DFT results

When C22H40N14S4 (P-1) is calculated with DFT (r2SCAN), the Eg (r2SCAN, no SOC) is 2.91 eV.